{"formula": "MgTe", "sg": "F-43m", "xc": "r²SCAN's bands fitted to HSE06's (with spin-orbit coupling)", "band gap of the bands used, in HSE06 with spin-orbit coupling [eV]": 2.99}
{"formula": "LiGaSe2", "sg": "Pna21", "xc": "r²SCAN's bands fitted to HSE06's (with spin-orbit coupling)", "band gap of the bands used, in HSE06 with spin-orbit coupling [eV]": 3.15}
{"formula": "Ag2ZnIn2S5", "sg": "C2221", "case": "temperature: 900, bands: hse06, carriers: holes, doping: 19", "xc": "r²SCAN's bands fitted to HSE06's (with spin-orbit coupling)", "band gap of the bands used, in HSE06 with spin-orbit coupling [eV]": 1.72}
{"formula": "In4Se3S", "sg": "Cm", "case": "temperature: 900, bands: hse06, carriers: electrons, doping: 19", "xc": "r²SCAN's bands fitted to HSE06's (with spin-orbit coupling)", "band gap of the bands used, in HSE06 with spin-orbit coupling [eV]": 1.27}
{"formula": "HgBeS2", "sg": "I-42d", "xc": "r²SCAN's bands fitted to HSE06's (with spin-orbit coupling)", "band gap of the bands used, in HSE06 with spin-orbit coupling [eV]": 2.52}
{"formula": "Cu2Ga2Te3S", "sg": "C2", "xc": "r²SCAN's bands fitted to HSE06's (with spin-orbit coupling)", "band gap of the bands used, in HSE06 with spin-orbit coupling [eV]": 1.33}
{"formula": "Mg3HgSe4", "sg": "P-43m", "xc": "r²SCAN's bands fitted to HSE06's (with spin-orbit coupling)", "band gap of the bands used, in HSE06 with spin-orbit coupling [eV]": 2.20}
{"formula": "Si2TeS2", "sg": "Cc", "xc": "r²SCAN's bands fitted to HSE06's (with spin-orbit coupling)", "band gap of the bands used, in HSE06 with spin-orbit coupling [eV]": 2.18}
{"formula": "AgGaSeS", "sg": "Cc", "xc": "r²SCAN's bands fitted to HSE06's (with spin-orbit coupling)", "band gap of the bands used, in HSE06 with spin-orbit coupling [eV]": 1.78}
{"formula": "SrCaSi", "sg": "Pnma", "xc": "r²SCAN's bands fitted to HSE06's (with spin-orbit coupling)", "band gap of the bands used, in HSE06 with spin-orbit coupling [eV]": 0.81}
{"formula": "Y3Au3Sb4", "sg": "I-43d", "xc": "r²SCAN's bands fitted to HSE06's (with spin-orbit coupling)", "band gap of the bands used, in HSE06 with spin-orbit coupling [eV]": 0.87}
{"formula": "CuZn2InSe4", "sg": "I-42m", "xc": "r²SCAN's bands fitted to HSE06's (with spin-orbit coupling)", "band gap of the bands used, in HSE06 with spin-orbit coupling [eV]": 1.37}
{"formula": "MgHg3Te4", "sg": "P-43m", "xc": "r²SCAN's bands fitted to HSE06's (with spin-orbit coupling)", "band gap of the bands used, in HSE06 with spin-orbit coupling [eV]": 0.48}
{"formula": "Cu2Al2Te3S", "sg": "C2", "xc": "r²SCAN's bands fitted to HSE06's (with spin-orbit coupling)", "band gap of the bands used, in HSE06 with spin-orbit coupling [eV]": 1.94}
{"formula": "Al2SnTe", "sg": "I-42d", "xc": "r²SCAN's bands fitted to HSE06's (with spin-orbit coupling)", "band gap of the bands used, in HSE06 with spin-orbit coupling [eV]": 1.40}
{"formula": "MgZnS2", "sg": "P-4m2", "xc": "r²SCAN's bands fitted to HSE06's (with spin-orbit coupling)", "band gap of the bands used, in HSE06 with spin-orbit coupling [eV]": 3.83}